First-principles data

When a shorted capacitor of polar (Pca21) Hf0.5Zr0.5O2 (001) between N-ended TiN(111) electrodes (8 cation planes thick, ordered alloy, rock-salt TiN strained to fit the film, abrupt single-domain model, polarization counted from cubic fluorite, with 1/2 O added and 1/2 H added for each outermost cation at its top interface, polarized away from the top interface) is calculated with r2SCAN+rVV10 (remark: not checked against measurements), the average out-of-plane polar off-centering of cations relative to anions in the bulk is 0.29 Å.

We ran r2SCAN+rVV10 on a ferroelectric o-phase (Pca21) Hf₀.₅Zr₀.₅O₂ (001) layer between two grounded O-terminated RuO₂ (100) contacts (8 cation planes thick, ordered alloy, rutile RuO2 strained to fit the film, abrupt single-domain model, polarization counted from cubic fluorite, with 1 O removed for each outermost cation at its top interface, polarized away from the top interface) (remark: not checked against measurements) and found that its average out-of-plane polar off-centering of cations relative to anions in the bulk is 0.29 Å.